Computed values

r²SCAN+rVV10 gives a MgO2H2(0001) (P-3m1)/SiC(111)B (F-43m) junction a work of separation of 1.17 J/m², a shortest distance across of 1.77 Å and an interface dipole of -4.50 eV.